DFT results

r2SCAN meta-GGA run on TaPt, (110) film, about 9 Å thick ({11-22} on the underlying hexagonal axes), with Pd for the outermost Pt finished: work function = 4.32 eV
HSE06 hybrid DFT run on tetragonal FeCo5Ni2(100) surface (space group I4/mmm), 5.2 Å film (remark: doubtful: the cells may be in different spin or electronic states, so their differences needn't come from the stated change) finished: work function = 4.22 eV
r2SCAN meta-GGA run on tetragonal NbRu5Si4(110) surface (space group P4/mmm), 6.2 Å film finished: work function = 4.70 eV
BEEF-vdW run on monoclinic ordered CdS0.75Se0.25(010) surface (space group C2/m), 9.6 Å film finished: work function = 5.22 eV
r2SCAN+D3(BJ) run on tetragonal Sc4PdIn3(110) surface (space group P4/mmm), 4.6 Å film finished: work function = 3.60 eV
HSE12s run on TiRu2Ni3Al4, (110) film, about 8 Å thick, with Ag for the outermost Al finished: work function = 4.51 eV
DFT-LDA run on tetragonal VPt3Zn2(101) surface (space group P4/mmm), 10.7 Å film finished: work function = 4.75 eV
DFT (PBEsol) run on orthorhombic NiSnSb(110) surface (space group Pmn2_1), 8.7 Å film finished: work function = 4.44 eV